First-principles data

1. stannic sulfide (R-3m): PBEsol, with HSE06's band energies (remark: not converged) electron momentum scattering time 23 fs, μe (best axis, full e–ph matrix elements) 110 cm²/Vs, μn (basal plane) 110 cm²/Vs, weighted electron mobility μ(m*_DOS/me)^(3/2) 86 cm²/Vs, electron mobility along [001] (tetragonal) or [0001] (trigonal or hexagonal) 74 cm²/Vs
2. GaZr4N3 (P63/mmc): r2SCAN meta-GGA average volume per atom 14.1 Å³/atom